formula  symmetry  method  elastic tensor component C11 [GPa]  elastic tensor component C12 [GPa]  elastic tensor component C13 [GPa]  elastic tensor component C22 [GPa]  elastic tensor component C23 [GPa]  elastic tensor component C33 [GPa]
orthorhombic OsYB4  Pbam, #55  r2SCAN  520  110  116  518  117  474
triclinic C10H10BrClN2OS  P-1, #2  r2SCAN+rVV10  14.3  11.5  11.0  22.2  5.4  33.3